First-principles data

* TS1 for Si–O bond cleavage in Si(OH)3-OSi(OH)3 (SiO2 cluster model) by aqueous OH⁻, 1 further explicit water, etchant at 1 mol/L, associative path; at this point: Si-O forms: ωB97M-V/SMD//B3LYP-D4 Si–O(leaving group) Wiberg bond index 0.68, IAO charge on the central Si atom 1.90 e, q_IAO(leaving O) -1.03 e, bond order (Wiberg) of the nascent Si–O bond 0.24
* fourth intermediate in the aqueous cleavage of the Si-O bond of Si(NH2)2(OH)-OSiH3 (a cluster model of silicon oxynitride) by H3PO4, 3 further explicit waters, etchant at 1 mol/L, associative path; at this point: adduct: ωB97M-V/SMD//B3LYP-D4 Si–O(leaving group) Wiberg bond index 0.42, IAO charge on the central Si atom 1.78 e, q_IAO(leaving O) -0.85 e
* fourth transition state in the aqueous cleavage of the Si-O bond of SiF3-OPO(OH)2 (a cluster model of phosphosilicate glass) by HF, 3 further explicit waters, etchant at 1 mol/L, associative path; at this point: Si-O breaks and H transfer: ωB97M-V/SMD//B3LYP-D4 Si–O(leaving group) Wiberg bond index 0.05, IAO charge on the central Si atom 2.07 e, q_IAO(leaving O) -0.86 e
* first intermediate in the aqueous cleavage of the Si-O bond of SiF3-OAs(OH)2 (a cluster model of arsenic-doped oxide) by OH⁻, 3 further explicit waters, etchant at 1 mol/L, associative path; at this point: adduct: ωB97M-V/SMD//B3LYP-D4 Si–O(leaving group) Wiberg bond index 0.69, IAO charge on the central Si atom 1.98 e, q_IAO(leaving O) -0.95 e
* the intermediate in the aqueous cleavage of the Si-O bond of Si(OH)3-OB(OH)2 (a cluster model of borosilicate glass) by acid hydrolysis with H3O⁺, 3 further explicit waters, etchant at 1 mol/L, associative path; at this point: adduct: ωB97M-V/SMD//B3LYP-D4 Si–O(leaving group) Wiberg bond index 0.32, IAO charge on the central Si atom 1.91 e, q_IAO(leaving O) -0.70 e
* second transition state in the aqueous cleavage of the Si-O bond of Si(OSiH3)2(OH)-OSiH3 (a cluster model of SiO2) by OH⁻ with N(CH3)4⁺, 3 further explicit waters, etchant at 1 mol/L, its parts already together, associative path; at this point: Si-O breaks: ωB97M-V/SMD//B3LYP-D4 Si–O(leaving group) Wiberg bond index 0.22, IAO charge on the central Si atom 1.88 e, q_IAO(leaving O) -1.03 e
* TS1 for Si–O bond cleavage in Si(OH)3-OSiH3 (SiO2 cluster model) by aqueous H2F3⁻, 3 further explicit waters, etchant at 1 mol/L, associative path; at this point: Si-F forms and H transfer: ωB97M-V/SMD//B3LYP-D4 Si–O(leaving group) Wiberg bond index 0.71, IAO charge on the central Si atom 1.92 e, q_IAO(leaving O) -1.02 e, bond order (Wiberg) of the nascent Si–F bond 0.21
* the intermediate in the aqueous cleavage of the Si-O bond of Si(OH)2-O in the ring Si(OH)2O(Si(OH)2O) (a cluster model of strained SiO2) by acid hydrolysis with H3O⁺, 3 further explicit waters, etchant at 1 mol/L, associative path; at this point: adduct: ωB97M-V/SMD//B3LYP-D4 Si–O(leaving group) Wiberg bond index 0.59, IAO charge on the central Si atom 1.89 e, q_IAO(leaving O) -1.01 e
* second transition state of NH3-aided water attack on the SiO2 model cluster Si(OSiH3)2(OH)-OSiH3 in aqueous solution (Si–O cleavage pathway), 3 further explicit waters, etchant at 1 mol/L, associative path; at this point: Si-O breaks: ωB97M-V/SMD//B3LYP-D4 Si–O(leaving group) Wiberg bond index 0.20, IAO charge on the central Si atom 1.89 e, q_IAO(leaving O) -1.06 e
* the fourth transition state in the aqueous cleavage of the Si-O bond of Si(OSiH3)2F-OSiH3 (a cluster model of SiO2) by F⁻, 3 further explicit waters, etchant at 1 mol/L, associative path; at this point: Si-O breaks: ωB97M-V/SMD//B3LYP-D4 Si–O(leaving group) Wiberg bond index 0.19, IAO charge on the central Si atom 1.90 e, q_IAO(leaving O) -0.86 e
* second transition state in the aqueous cleavage of the Si-O bond of SiF3-OSi(NH2)3 (a cluster model of silicon oxynitride) by water, 3 further explicit waters, in pure water, associative path; at this point: 2 H transfers: ωB97M-V/SMD//B3LYP-D4 Si–O(leaving group) Wiberg bond index 0.69, IAO charge on the central Si atom 2.02 e, q_IAO(leaving O) -1.01 e
* the second transition state in the aqueous cleavage of the Si-O bond of Si(OSi(OH)3)F2-OSi(OH)3 (a cluster model of SiO2) by H3PO4, 3 further explicit waters, etchant at 1 mol/L, associative path; at this point: Si-O breaks and 2 H transfers: ωB97M-V/SMD//B3LYP-D4 Si–O(leaving group) Wiberg bond index 0.40, IAO charge on the central Si atom 2.00 e, q_IAO(leaving O) -0.91 e
* first intermediate in the aqueous cleavage of the Si-O bond of Si(OH)3-OB(OH)3⁻ (a cluster model of borosilicate glass) by HF with H3O⁺, 3 further explicit waters, etchant at 1 mol/L, its parts already together, associative path; at this point: adduct: ωB97M-V/SMD//B3LYP-D4 Si–O(leaving group) Wiberg bond index 0.71, IAO charge on the central Si atom 1.91 e, q_IAO(leaving O) -0.90 e, Wiberg bond index of the newly formed Si–F bond 0.43
* second intermediate in the aqueous cleavage of the Si-O bond of Si(OSiH3)(OH)2-OSiH3 (a cluster model of SiO2) by HF with H3O⁺, 3 further explicit waters, etchant at 1 mol/L, its parts already together, associative path; at this point: adduct: ωB97M-V/SMD//B3LYP-D4 Si–O(leaving group) Wiberg bond index 0.67, IAO charge on the central Si atom 1.92 e, q_IAO(leaving O) -1.01 e, Wiberg bond index of the newly formed Si–F bond 0.49
* TS1 (SiF3-OSi(OH)3 + H3PO4, Si–O cleavage, SiO2 cluster model, aq.), 3 further explicit waters, etchant at 1 mol/L, associative path; at this point: Si-O forms and H transfer: ωB97M-V/SMD//B3LYP-D4 Si–O(leaving group) Wiberg bond index 0.75, IAO charge on the central Si atom 2.08 e, q_IAO(leaving O) -1.02 e, bond order (Wiberg) of the nascent Si–O bond 0.23
* second intermediate in the aqueous cleavage of the Si-O bond of Si(NHSiH3)2(OH)-OSiH3 (a cluster model of silicon oxynitride) by HF, 3 further explicit waters, etchant at 1 mol/L, associative path; at this point: adduct: ωB97M-V/SMD//B3LYP-D4 Si–O(leaving group) Wiberg bond index 0.33, IAO charge on the central Si atom 1.83 e, q_IAO(leaving O) -0.85 e, Wiberg bond index of the newly formed Si–F bond 0.50